Simulation summary

We ran AM05 on CuMnRh2F12 (P-1, No. 2) (remark: not the ground state) and found that its total magnetic moment per atom is 0.25 μ_B/atom.